When an O vacancy with added H near the interface of amorphous La2O3 on amorphous HfO2 (0.5 Å into the amorphous HfO2 from interface 1) is calculated with HSE06 (remark: one site in one model; shallow levels aren't counted; the passivant doesn't stay bonded at the defect; includes a wider rearrangement of the stack), the stable charge with the Fermi level at the VBM of amorphous La2O3 is 3 e and the stable charge with the Fermi level at the CBM of amorphous La2O3 is -1 e.
When interstitial hydrogen near the interface between amorphous La2O3 and the underlying amorphous SiO2 (distance to interface 1 = 2.4 Å, in a-SiO2, CN(O) = 1 at q = +1, CN(Si) = 1 at q = -1) is calculated with HSE06 (remark: one site in one model; shallow levels aren't counted; includes a wider rearrangement of the stack), the stable charge with the Fermi level at the VBM of amorphous La2O3 is 1 e and the stable charge with the Fermi level at the CBM of amorphous La2O3 is -1 e.